DFT results

rVV10 predicts that monoclinic PbGeS$_2$Se$_2$ (space group C2/m) has a formation enthalpy of -0.12 eV/atom. BLYP gives Pt4AgCu5 (space group Pmmm) (remark: doubtful: it includes the strain energy of another functional's geometry) a formation enthalpy of -0.04 eV/atom. HSE06 predicts that SnSiGe5C (space group Cm) has a formation enthalpy of 0.33 eV/atom. r2SCAN gives KRbSe (space group F-43m) a formation enthalpy of -1.27 eV/atom. TM predicts that CaLa2SiN (space group P4/mmm) has a formation enthalpy of -0.87 eV/atom. HSE06 predicts that tetragonal intermetallic ZrGa$_2$Al (space group I-4m2) has a formation enthalpy of -0.56 eV/atom. GAM gives HfSnS2Se2 (space group Cm) (remark: doubtful: it includes the strain energy of another functional's geometry) a formation enthalpy of -0.54 eV/atom. r2SCAN gives tetragonal CuAuZnPbSe$_4$ (space group I-4) a formation enthalpy of -0.32 eV/atom. SevenNet-l3i5 (machine-learned potential) gives tetragonal barium sodium gold oxide (Ba$_2$NaAuO$_4$) (space group P4/mmm) a formation enthalpy of -1.75 eV/atom. r2SCAN+D4 predicts that rhombohedral NaZnTeH (space group R-3m) has a formation enthalpy of -0.55 eV/atom. PET-OMAD-S (machine-learned potential) gives hexagonal VW$_3$CN$_3$ (space group P-6m2) a formation enthalpy of -0.63 eV/atom. HSE06 gives trigonal silver thallium gallium oxide (Ag$_2$TlGaO$_4$) (space group P-3m1) a formation enthalpy of -0.76 eV/atom.